| Crystal | Symmetry | Theory | Remark | Alloy formation enthalpy from the Pmn21 parent compounds Ag2CdSiS4 and Ag2CdSiSe4 [meV/atom] |
|---|---|---|---|---|
| monoclinic Ag4Cd2Si2SeS7 | Pm | sX-LDA | doubtful: it includes the strain energy of another functional's geometry | 4.354 |